Calculated properties

La-substituted rutile TiO2 with interstitial lithium (8-f.u. supercell, 1 La_Ti, 1 Li_i), lowest arrangement found, stress-free, space group P1, the ideal rutile cell's axes a ≤ b by r2SCAN+rVV10 (remark: not checked against measurements; the rutile cell is partly reconstructed) -> cell length a 4.891 Å, cell length b 4.987 Å, unit cell parameter c 3.023 Å, cell volume divided by the number of formula units 36.44 Å3, greatest deviation of any interaxial angle from 90° 8.6 deg
polar Pca2₁ HfO2 with cation-site fractions of 12.5% Ga and 12.5% Ta, stress-free, one quasi-random Hf24Ga4Ta4O64 cell by PBEsol (remark: not checked against measurements) -> a-axis lattice parameter 5.246 Å, b-axis length 4.964 Å, c lattice parameter 5.010 Å
wurtzite AlN with In on 8.33% of the cation sites, with the dopants filling whole columns along c, stress-free, Al44In4N48 cell by PBEsol (remark: not checked against measurements) -> a-axis lattice parameter 3.146 Å, c lattice parameter 5.047 Å
perovskite SrHfO3 with 1 Y for Hf and 1 F for O in 8 formula units, lowest arrangement found, stress-free, space group P1, pseudocubic axes a ≤ b ≤ c by LDA (remark: not checked against measurements) -> cell length a 4.053 Å, cell length b 4.059 Å, unit cell parameter c 4.060 Å, cell volume divided by the number of formula units 66.79 Å3, average cation–anion–cation bond angle between linked octahedra 153.9 deg, greatest deviation of any interaxial angle from 90° 0.6 deg